Calculated properties

Q: What does r2SCAN ΔSCF on r2SCAN+rVV10 geometries give for a C atom (bonded to 3 H and Al; C-Al 2.01 Å; one of 2 alike) of intact adsorbed AlMe3 on β-Si3N4(10-10) surface with 4.5 NH2 and 4.5 NH groups per nm² (coverage 0.76 × 10¹⁴ cm⁻²) (remark: its lab check passed, but had no case like this)?
A: The E_B(C 1s) (adsorbate-free surface E_vac = 0, calibrated to one experimental line) is 287.43 eV.

Task: estimate the r2SCAN+rVV10 result for an isolated Fe adatom on Cl-passivated Si(111) with one Cl per top-layer Si atom (remark: this method missed its lab check on metal adatoms; one such structure, met by chance).
Answer: E_ads (free-atom reference) after it has entered or rearranged the surface -3.247 eV